First-principles data

Q: What does optB86b-vdW give for YScGaN₃ (I4mm) (remark: doubtful: it includes the strain energy of another functional's geometry)?
A: The ΔE_f is -1.3 eV per atom.